With HSE06 hybrid DFT, we obtain for Sn substituting for In, with H added, near the a-HfO2/a-In2O3 interface (z = 0.3 Å into amorphous In2O3, with z = 0 at interface 1) (remark: one site in one model; one charge is only metastable; its depth differs with its charge; this method missed its lab check) an ε(+2/+1) − E_VBM, a-In2O3 of 3.77 eV.